Calculated properties

When VCrO3 in R3c (+1% (0001) biaxial strain, out-of-plane dimension fixed) is calculated with PET-OMat-S (machine-learned potential), the energy relative to the unstrained cell is 2.946 meV/atom and the mean in-plane stress, positive in tension is 4.414 GPa.

We ran PBE on CdZrO3 in R3c (-3% uniaxial strain along [1-100]) and found that its hole mass (harmonic mean over directions) is 2.256 m_e.

When ScGdSi4 in I-4m2 (lattice fixed to that of GdYSi4) is calculated with r2SCAN, the calculated band gap is 0.00 eV.

When PbCsBr2Cl in P4/mmm ((110) in-plane biaxial strain of -1%) is calculated with LDA (remark: without LO-TO splitting), the highest zone-center phonon frequency is 170 cm⁻¹.

When Zn2SeTe in R3m (+1% uniaxial strain along [0001]) is calculated with Stillinger-Weber (force field), the lowest optical phonon at the zone centre (negative if imaginary) is 76.03 cm⁻¹.

When CrSb3Fe2O9 in C2/m is calculated with PBE+U, the formation energy is -1.75 eV per atom.

When NbTiPb2O6 in P4/mmm is calculated with SevenNet-l3i5 (machine-learned potential), the bulk modulus is 161 GPa.

When Al3GaIn2N6 in Cm ((001) in-plane biaxial strain of -2.4%) is calculated with PBE+D4, the mean electron effective mass is 0.21 electron masses.

We ran PBEsol on V3WO8 in Cmmm and found that its density of states within about 0.4 eV of the Fermi level is 0.497 states/eV per atom, its spin polarisation near the Fermi level is 52.13 % and its largest spin moment on one atom is 1.073 μB.

We ran PBE on Ga3InO6 in Cm (uniaxially strained by +2.4% along [001]) and found that its volume is 12.0 Å³ per atom.

When SnFe3 in P63/mmc (FM ordering) is calculated with RPBE (remark: doubtful: it includes the strain energy of another functional's geometry), the formation energy is 0.15 eV per atom.

When Be12Ti in I4/mmm is calculated with PBE, the volume is 8.6 Å³ per atom.

We ran r2SCAN on Sn in Cmce and found that its density of states within about 0.4 eV of the Fermi level is 0.523 states/eV per atom.

When NbZr2HfN4 in R3m is calculated with r2SCAN, the density of states within about 0.2 eV of the Fermi level is 0.348 states/eV per atom.

We ran PBE on AlIn3Sb4 in Pmmm and found that its density of states within about 0.2 eV of the Fermi level is 0.478 states/eV per atom.

We ran B3PW91 on SiSn in P63mc (uniaxially strained by -1% along [1-100]) and found that its calculated band gap is 1.22 eV.